Computed values

Task: estimate the r2SCAN ΔSCF result for amorphous Ga-Zn oxide (Ga:Zn = 1:2) (defect-free) (remark: such values missed their lab check; a learned potential made the glass).
Answer: change in the mean binding-energy difference O 1s less Ga 2p (relative to crystalline β-Ga2O3, mean over 7 quenched samples) -0.12 eV, change in the mean binding-energy difference O 1s less Ga 2p (relative to crystalline β-Ga2O3, lowest of 7 quenched samples) -0.21 eV, change in the mean binding-energy difference O 1s less Ga 2p (relative to crystalline β-Ga2O3, highest of 7 quenched samples) -0.02 eV, scatter (1σ) of the change in the mean binding-energy difference O 1s less Ga 2p (over 7 quenched samples) 0.07 eV, change in the mean binding-energy difference O 1s less Zn 2p (relative to crystalline ZnO, mean over 7 quenched samples) -0.23 eV and change in the mean binding-energy difference O 1s less Zn 2p (relative to crystalline ZnO, lowest of 7 quenched samples) -0.35 eV